Compound  Space group  Case  Theory  Remark  Electron band mass [m_0]
AlBP2  #6  -0.5% uniaxial strain along [001]  PBE  doubtful  0.38
BaSrZrSnO6  #216  -  PBEsol  -  0.39